Computed values

1. Pt3Si–In2AsP(001) interface: r2SCAN with HSE06 band edges (remark: this method failed its lab check) n-type barrier height 0.13 eV, p-type barrier height 0.62 eV
2. LaCo5–6H-SiC(000-1) interface: r2SCAN with HSE06 band edges (remark: this method failed its lab check) n-type barrier height 1.16 eV, p-type barrier height 1.74 eV
3. Ga in place of Ge or Si at the interface of Si0.75Ge0.25 on Si(001), 1.69×10¹⁴ per cm²: DFT-r2SCAN (remark: the alloy is an ordered stand-in) energy change on moving the impurity from the main interface site to a substitutional site in the silicon interior 0.15 eV, energy at the substitutional site in the sixth Si atomic layer relative to the main interface site 0.14 eV, dopant energy on the Si lattice site in the third Si atomic layer from the interface, relative to the primary interface site 0.12 eV, relative energy (Si site in the 2nd Si atomic layer vs. main interface site) 0.10 eV, energy on the substitutional site in the first atomic layer of Si relative to the main interface site 0.10 eV, energy change on moving the impurity from the main interface site to the Si site in the first atomic layer of Si0.75Ge0.25 0.03 eV
4. IrP3(110) deposited on Mg2Sn(110): r2SCAN+rVV10 interface separation energy 1.92 J/m^2, shortest nearest-neighbor distance across the interface 2.49 Å, interface dipole Δ 0.46 eV
5. RhGe–Si(111) interface: DFT-r2SCAN energy per unit interface area -0.14 J/m^2
6. PdCoO2–4H-SiC(000-1) interface: r2SCAN with HSE06 band edges (remark: this method failed its lab check) n-type barrier height 2.86 eV, p-type barrier height 0.27 eV
7. Si/Si1−xGex (x = 0.5) heterostructure on a (001) Si0.5Ge0.5 substrate: HSE06 + spin-orbit coupling conduction band offset (Si0.5Ge0.5 relative to Si) 0.440 eV, valence band offset (Si relative to Si0.5Ge0.5) -0.264 eV, calculated E_g(Si) 0.793 eV, calculated E_g(Si0.5Ge0.5) 0.968 eV; vs lab value: the interface of Si with Si0.5Ge0.5: conduction band offset 30 meV, or 0.03 eV (Si0.5Ge0.5's edge is the higher, film, strained, on unstrained Si (y = 0), error 60 meV, in situ x-ray photoemission), valence band offset 240 meV, or 0.24 eV (Si0.5Ge0.5's edge is the higher, film, strained, on Si0.75Ge0.25 buffer, error 60 meV, in situ x-ray photoemission)
8. Fm-3m Pb(100) on P4/mmm CoPt(001): r2SCAN+rVV10 interface separation energy 2.50 J/m^2, shortest nearest-neighbor distance across the interface 2.67 Å, CPD -1.33 eV